First-principles data

NaSb (space group P4/mmm) | r²SCAN | minimum ħω_p over polarizations: 2.87 eV | solar absorption efficiency of a flat surface: 28 % | localised surface plasmon Q factor (−ε_1/ε_2) for 250 nm light: 0.48 | reflectivity R(λ = 250 nm): 44 % | visible light transmission (VLT) at 10 nm film thickness: 75 % | difference in reflectivity between polarization directions at a wavelength of 250 nm: 1 points
Zr₃As₂ (space group Pnma) | r²SCAN | E_f: -1.20 eV per atom
fluorite-type ScH2 (space group Fm-3m) | PBEsol | intrinsic (phonon-limited) resistivity along the easy transport direction at 300 K: 11.08 μΩ cm | ρ_max/ρ_min over crystal directions: 1.00 | 300 K nanowire resistivity for a square cross section 8 nm on a side: 20.0 μΩ cm
ScTiN (space group R3̄m) | PBEsol | E_f: -1.38 eV per atom
AgO (space group C2/c) | r2SCAN+rVV10, from the optical spectrum | free-carrier plasma energy: 3.52 eV
BaNdO(BO₃) (space group R32) | r²SCAN | calculated density: 5.53 g/cm3 | energy above the convex hull of competing phases: 0 meV/atom
Cu₂BeF₆ (space group Pnma) | PBEsol | cell volume per atom: 11.7 A^3/atom
rosiaite-type PbSb₂O₆, temperature: 300, carriers: holes, doping: 19 | r²SCAN | hole deformation potential: 4.5 eV | electronic relative permittivity ε_el provided to AMSET: 4.1 | low-frequency dielectric constant used as input to AMSET: 16.1 | effective polar phonon energy: 35 meV | longitudinal modulus C_L as entered in AMSET: 169 GPa
RbMn₂PSe (space group I4mm) | r2SCAN+rVV10 | calculated bandgap: 0.93 eV
Mg₃Pd₂AuH₃ (space group P4̄m2) | r²SCAN | calculated density: 7.24 g/cm3 | crystal binding energy relative to isolated atoms: 3.05 eV per atom | density of states at the Fermi level: 0.153 per eV per atom
TiCoGe (space group P6̄2m) | PBEsol | E_f: -0.67 eV per atom
LiCuS (space group P6₃/mmc) | an independent-particle absorption spectrum (r2SCAN+rVV10, shifted to HSE06's gap) | 589 nm birefringence: 0.547 | index of refraction at 589 nm: 2.87 | calculated absorption onset relative to the band gap: 0.02 eV